Task: estimate the r2SCAN+rVV10 result for Ca5Y3Se8 in R-3m.
Answer: reflectance (450 nm) 12 %, reflectance (550 nm) 7 %, reflectance (633 nm) 4 % and reflectance (650 nm) 4 %

Q: What does r2SCAN+U give for Ba2YCoO5 in P21/c?
A: The electrons per atom (filled shells, Ba 5p) is 5.9, the band centre from the valence band top (filled shells, Ba 5p) is -11.20 eV, the electrons per atom (filled shells, Y 4d) is 1.3, the band centre from the valence band top (filled shells, Y 4d) is -2.39 eV, the electrons per atom (filled shells, Co 3d) is 6.9 and the band centre from the valence band top (filled shells, Co 3d) is -4.28 eV.

Task: estimate the r2SCAN+rVV10 result for CeNpAsO in P21, no. 4.
Answer: electrons per atom (filled shells, Np 5f) 4.1, band centre from the Fermi level (filled shells, Np 5f) -1.15 eV, electrons per atom (filled shells, As 4s) 1.4, band centre from the Fermi level (filled shells, As 4s) -10.63 eV, electrons per atom (filled shells, As 4p) 3.7 and band centre from the Fermi level (filled shells, As 4p) -2.68 eV

Q: What does r2SCAN+rVV10 give for ThAsTe in P4/nmm?
A: The permittivity at 633 nm (ε1) is 9.4 and the permittivity at 633 nm (ε2) is 5.8.

Q: What does DFT (r2SCAN) give for Zr4SnSi in P4/mcc, no. 124?
A: The unscreened plasma energy of free electrons is 3.04 eV, the least unscreened plasma energy over polarisations is 2.42 eV, the lowest plasmon is 16.58 eV, the sunlight absorbed by an opaque piece is 45 %, the daylight through a 10 nm film is 27 % and the width of hyperbolic range is 0.00 eV.

Q: What does r2SCAN+U+rVV10 give for InSnVF6 in P1?
A: The field gradient Vzz (In) is -4.93 ×10²¹ V/m², the field gradient's asymmetry (In) is 0.18, the quadrupole coupling size (In) is 92.1 MHz, the highest NQR line (In) is 15.3 MHz, the field gradient Vzz (Sn) is -16.2 ×10²¹ V/m² and the field gradient's asymmetry (Sn) is 0.20.

Q: What does r2SCAN+rVV10 give for Y2BiS in R-3m, no. 166?
A: The formation energy is -1.65 eV/atom.

Task: estimate the DFT (r2SCAN) result for Li2MnPaSe4 in I-4m2.
Answer: formation energy -1.36 eV/atom

Task: estimate the r2SCAN+rVV10 result for MoSeS in P-6m2.
Answer: mean Bader basin volume (Mo) 13.1 Å³, mean Bader basin volume (Se) 23.3 Å³ and mean Bader basin volume (S) 21.6 Å³

Q: What does r2SCAN+U+rVV10 give for Cs2MnGeCl6 in Fm-3m, no. 225?
A: The nearest neighbours (Mn–Cl) is 2.53 Å, the nearest neighbours (Ge–Cl) is 2.64 Å and the nearest neighbours (Cs–Cl) is 3.66 Å.

Task: estimate the r2SCAN+rVV10 result for Y4AuPTe2 in P2/m.
Answer: colour CIELAB (L*) 56, colour CIELAB (a*) 1, colour CIELAB (b*) -11 and colour CIELAB (C*) 11

Q: What does DFT (r2SCAN) give for Y3Ir2PdAl3 in P-62m, no. 189?
A: The unscreened plasma energy of free electrons is 3.96 eV, the least unscreened plasma energy over polarisations is 2.83 eV, the lowest plasmon is 15.30 eV, the plasmonic quality −ε1/ε2 at 633 nm is 0.17, the sunlight absorbed by an opaque piece is 40 % and the daylight through a 10 nm film is 27 %.

Q: What does r2SCAN+U give for NiGeTeO6 in P-31c, no. 163?
A: The distance to the next valence band of its spin is 0.11 eV.

Q: What does DFT (r2SCAN) give for ScZr2Ru2 in Cmcm?
A: The elastic constant (C11) is 282 GPa, the elastic constant (C12) is 92.3 GPa, the elastic constant (C13) is 70.2 GPa, the elastic constant (C22) is 234 GPa, the elastic constant (C23) is 107 GPa and the elastic constant (C33) is 224 GPa.

Q: What does DFT (r2SCAN) give for CaLaMg10 in Pmmm?
A: The resistivity times mean free path along worst axis is 29.8 ×10⁻¹⁶ Ω m².

Q: What does DFT (r2SCAN) give for ScMgIr4Ga2 in P4/mmm, no. 123?
A: The unscreened plasma energy of free electrons is 5.05 eV, the lowest plasmon is 19.44 eV, the sunlight absorbed by an opaque piece is 48 %, the daylight through a 10 nm film is 22 %, the width of hyperbolic range is 0.00 eV and the mean interband ε2 from 800 to 2500 nm is 16.